Calculated properties

crystal, space group, functional, remark, result, measured
Ce3FeIn, Pm-3m, PBEsol, -, DOS near E_F (about ±0.2 eV) 3.860 states/eV per atom, -
VCo2Sn, Fm-3m, rSCAN, -, net magnetization 0.75 μ_B/atom, saturation moment per atom = 0.3 μB (L2_1)
Ba2Al7Sn, P-4m2, optPBE-vdW, -, enthalpy of formation -0.33 eV atom⁻¹, -
Au2AgCu2Sn2, C2/m, HSE06, doubtful, DOS near E_F (about ±0.2 eV) 0.259 states/eV per atom, -